Simulation summary

r²SCAN run on Mg3Ag5Sn [P63/mcm, No. 193], 119Sn Mössbauer spectroscopy finished: isomer shift against CaSnO3 or SnO2 (Sn) = 2.22 mm/s
r²SCAN run on SrSnN [P4/nmm], 119Sn Mössbauer spectrum finished: isomer shift against CaSnO3 or SnO2 (Sn) = 2.06 mm/s, quadrupole splitting (Sn) = 1.57 mm/s, field gradient Vzz (Sn) = -19.0 ×10²¹ V/m², field gradient's asymmetry (Sn) = 0.00
r²SCAN run on RaCaSn [Pnma], 119Sn Mössbauer spectrum finished: isomer shift against CaSnO3 or SnO2 (Sn) = 1.82 mm/s, quadrupole splitting (Sn) = -0.24 mm/s, field gradient Vzz (Sn) = 2.77 ×10²¹ V/m², field gradient's asymmetry (Sn) = 0.39
r²SCAN run on Sr2Pd4Ga3Sn [P-4m2], 119Sn Mössbauer spectrum finished: isomer shift against CaSnO3 or SnO2 (Sn) = 1.85 mm/s, quadrupole splitting (Sn) = 0.91 mm/s, field gradient Vzz (Sn) = -11.0 ×10²¹ V/m², field gradient's asymmetry (Sn) = 0.00
r²SCAN run on Sr2ZrSnO6 [P21/c, No. 14], 119Sn Mössbauer spectroscopy finished: isomer shift against CaSnO3 or SnO2 (Sn) = 0.05 mm/s, quadrupole splitting (Sn) = -0.07 mm/s, field gradient Vzz (Sn) = 0.77 ×10²¹ V/m², field gradient's asymmetry (Sn) = 0.39
r2SCAN+rVV10 run on Cs2ThSnTe4 [P2/m, No. 10], 119Sn Mössbauer spectroscopy finished: isomer shift against CaSnO3 or SnO2 (Sn) = 3.73 mm/s, quadrupole splitting (Sn) = -0.29 mm/s, field gradient Vzz (Sn) = 3.54 ×10²¹ V/m², field gradient's asymmetry (Sn) = 0.03
r2SCAN+rVV10 run on NaAgSnSe3 [P21/m, No. 11], 119Sn Mössbauer spectroscopy finished: isomer shift against CaSnO3 or SnO2 (Sn) = 1.57 mm/s, quadrupole splitting (Sn) = 0.62 mm/s, field gradient Vzz (Sn) = -7.13 ×10²¹ V/m², field gradient's asymmetry (Sn) = 0.51
r²SCAN run on Nd2Zn5Sn [Cmcm, No. 63], 119Sn Mössbauer spectroscopy finished: isomer shift against CaSnO3 or SnO2 (Sn) = 1.76 mm/s, quadrupole splitting (Sn) = 0.48 mm/s, field gradient Vzz (Sn) = -5.69 ×10²¹ V/m², field gradient's asymmetry (Sn) = 0.34
r2SCAN+rVV10 run on C8H20N2O2Sn [Aea2], 119Sn Mössbauer spectrum finished: isomer shift against CaSnO3 or SnO2 (Sn) = 2.64 mm/s, quadrupole splitting (Sn) = 2.41 mm/s, field gradient Vzz (Sn) = -27.9 ×10²¹ V/m², field gradient's asymmetry (Sn) = 0.51
r2SCAN+rVV10 run on AuScSnSe3 [Pnma, No. 62], 119Sn Mössbauer spectroscopy finished: isomer shift against CaSnO3 or SnO2 (Sn) = 2.99 mm/s, quadrupole splitting (Sn) = -1.20 mm/s, field gradient Vzz (Sn) = 13.2 ×10²¹ V/m², field gradient's asymmetry (Sn) = 0.77
r²SCAN run on SrAg2ZnSn [Imm2, No. 44], 119Sn Mössbauer spectroscopy finished: isomer shift against CaSnO3 or SnO2 (Sn) = 1.97 mm/s, quadrupole splitting (Sn) = 0.64 mm/s, field gradient Vzz (Sn) = -7.11 ×10²¹ V/m², field gradient's asymmetry (Sn) = 0.72
r²SCAN run on Ba2PtSn6 [P-3m1], 119Sn Mössbauer spectrum finished: isomer shift against CaSnO3 or SnO2 (Sn) = 2.33 mm/s, quadrupole splitting (Sn) = 0.83 mm/s, field gradient Vzz (Sn) = -9.91 ×10²¹ V/m², field gradient's asymmetry (Sn) = 0.17
r2SCAN+rVV10 run on Ca11SnSb9 [Iba2], 119Sn Mössbauer spectrum finished: isomer shift against CaSnO3 or SnO2 (Sn) = 2.52 mm/s, quadrupole splitting (Sn) = -0.62 mm/s, field gradient Vzz (Sn) = 7.14 ×10²¹ V/m², field gradient's asymmetry (Sn) = 0.55
r²SCAN run on AcSnRuO6 [P-31c, No. 163], 119Sn Mössbauer spectroscopy finished: isomer shift against CaSnO3 or SnO2 (Sn) = 0.26 mm/s, quadrupole splitting (Sn) = -0.34 mm/s, field gradient Vzz (Sn) = 4.05 ×10²¹ V/m², field gradient's asymmetry (Sn) = 0.06
r²SCAN run on In4GaSn2 [R-3m, No. 166], 119Sn Mössbauer spectroscopy finished: isomer shift against CaSnO3 or SnO2 (Sn) = 2.47 mm/s, quadrupole splitting (Sn) = -0.55 mm/s, field gradient Vzz (Sn) = 6.61 ×10²¹ V/m², field gradient's asymmetry (Sn) = 0.00
r²SCAN run on Heusler LuNi2Sn, 119Sn Mössbauer spectroscopy finished: isomer shift against CaSnO3 or SnO2 (Sn) = 1.34 mm/s, quadrupole splitting (Sn) = 0.00 mm/s